When GaAl3N4 in P3m1 is calculated with PBEsol, the volume is 10.7 A^3/atom.
We ran optB86b-vdW on CaAg2SiSe2S2 in C2 and found that its volume is 22.4 A^3/atom.